DFT results

formula; symmetry; system; theory; calculated band gap [eV]
Ta2W3; R-3m, No. 166; -3% uniaxial strain parallel to [0001]; vdW-DF-cx; 0.00
YNi2Ge2; P4/nmm, No. 129; -; r²SCAN+rVV10; 0.00
Cd3ZnTe4; R3m; -; AM05; 0.76
La2TaNbO8; C2; +1.6% biaxial strain in the (100) plane; PBE0; 6.30
Na3Cu3Zn2NiO6; P31m, No. 157; -; vdW-DF2; 0.00
TiAg2Al; Fm-3m, No. 225; -; HISS; 0.00
LaCN2Cl; P2_1/m, No. 11; -; HSE06@PBE; 5.33
Ga7P4As3; R3m, No. 160; -; HSE06; 1.84